Simulation summary

MgPd3As (No. 62); r2SCAN+rVV10; density 8.62 g/cc; energy above the convex hull of competing phases 130 meV atom⁻¹; crystal binding energy relative to isolated atoms 4.08 eV/atom; N(EF) 0.36 per eV per atom
Ag2HgGeO4 (No. 42); r²SCAN; density 7.50 g/cc; energy above the convex hull of competing phases 70 meV atom⁻¹; N(EF) 0.05 per eV per atom